Simulation summary

At the transition-state theory on rev-vdW-DF2//r²SCAN+rVV10 (no better than guessing on published processes) level, the initial uptake of RuO4 after the inhibitor ethanethiol (100 Pa; a full layer wherever it stays) on pristine TiN(100) against an amorphous SiO2 surface carrying 4.1 OH groups per nm² (precursor at 10 Pa) (remark: this method missed its lab check on sticking probabilities; first steps on ideal surfaces, not a film's selectivity; one patch of a glass that a learned potential made; the limits are for a further step that takes 1 s or no time; the slab has a lower form; this approach missed its lab check on selectivity; uptake on TiN(100) is rough) shows a lower limit of log10 of the uptake rate on TiN(100) over that on SiO2 at 150 °C of 12.2, a lower limit of log10 of the uptake rate on TiN(100) over that on SiO2 at 250 °C of 10.7, a lower limit of log10 of the uptake rate on TiN(100) over that on SiO2 at 350 °C of 9.6, a log10 of the TiN(100)/SiO2 uptake rate ratio, upper limit, at 150 °C of 24.7, a log10 of the TiN(100)/SiO2 uptake rate ratio, upper limit, at 250 °C of 23.1 and a log10 of the TiN(100)/SiO2 uptake rate ratio, upper limit, at 350 °C of 21.9.